Calculated properties

1. monoclinic La2CuTiO6 in C2/c: HSE06 largest atomic magnetic moment 0.69 μ_B, magnetization 0.00 T, energy of the lowest non-ferromagnetic order relative to the ferromagnetic state -167 meV per magnetic atom
2. monoclinic Lu2MoO5 in C2/m: r2SCAN density ρ 8.60 g/cc, energy relative to the most stable decomposition products 68 meV/atom, cohesive energy of the solid 6.72 eV atom⁻¹
3. monoclinic CuVO2 in C2/m: r²SCAN+U density ρ 5.36 g/cc, energy relative to the most stable decomposition products 36 meV/atom
4. (11-23) rhombohedral PaSc3Ir3PtSb3Te surface in R3m: r2SCAN E_surf 1.3 J m⁻²